When the ligand transfer F* + BBr3 → Br* + BFBr2, which hands Br to a top Al atom (originally bonded to 4 F and 2 O) on amorphous AlOF (1.39 nm² cell) is calculated with r2SCAN+rVV10 (remark: one site of one small amorphous model; the starting site has a lower form), the bond distance of the new Br–Al bond in the final state is 2.75 Å.